Crystal & Symmetry & Theory & Remark & Bulk modulus [GPa] \\
\hline
monoclinic Al$_3$Au$_3$Se$_5$S & Cm & MACE-MPA-0 (machine-learned potential) & - & 64 \\
tetragonal Al$_2$ZnPtCa & I4mm & PBEsol & - & 82 \\
monoclinic Ni$_4$ZrHf$_3$Ge$_4$ & Pm & PET-OMat-S (machine-learned potential) & - & 152 \\
monoclinic SnInSr$_2$ & P2$_1$/m & MACE-MPA-0 (machine-learned potential) & - & 27 \\
ZrIrGa2 & Cmcm & PBEsol & - & 164 \\
monoclinic InCuSTe & Cc & PET-MAD-S 1.6 (machine-learned potential) & - & 57 \\
triclinic SnHgAgCuS$_2$Se$_2$ & P1 & PET-OMAD-S (machine-learned potential) & - & 57 \\
orthorhombic Ag$_3$Cu$_2$Rh$_4$ & Immm & PET-OMAD-S (machine-learned potential) & - & 179 \\
orthorhombic AgK$_2$Sb & Cmcm & PBEsol & - & 20 \\
Mg6IrPd2 & P-3m1 & SevenNet-l3i5 (machine-learned potential) & - & 74 \\
Cs2K2ZnBi2 & R-3m & PBEsol & - & 11 \\
tetragonal NiPt$_2$CoFe$_6$ & P4mm & SevenNet-l3i5 (machine-learned potential) & - & 170 \\
monoclinic GaPd$_6$Ca$_2$ & C2/m & r2SCAN & - & 109 \\
orthorhombic Co$_5$RuTa$_2$ & Cmmm & PBEsol & - & 278 \\
rhombohedral CoFe$_3$Mn$_3$ & R3m & PET-OMat-S (machine-learned potential) & not the ground state & 74 \\
Ca2GeTe3 & Immm & HSE06 & - & 43 \\
tetragonal AgPt$_2$Mo & P4/mmm & PBEsol & - & 224 \\
Sc2RhGa3 & P63/mmc & PBEsol & - & 123 \\
Ti6NbVCo8 & I4/mmm & PET-OMat-S (machine-learned potential) & - & 156 \\
orthorhombic Zn$_4$BeSe$_3$Te$_2$ & Imm2 & PET-OMAD-S+D3(BJ) (machine-learned potential) & - & 65 \\
tetragonal Zr$_2$Hf$_5$C$_7$ & I4/mmm & PBEsol & - & 246 \\
RbSbS2 & P-1 & PET-OMat-S (machine-learned potential) & - & 14 \\
rhombohedral Mo$_2$Ba$_3$O$_9$ & R$\bar{3}$c & PET-OMAD-S (machine-learned potential) & - & 75 \\
monoclinic Bi$_2$Ba$_5$O$_2$ & C2/m & MACE-MPA-0 (machine-learned potential) & - & 26 \\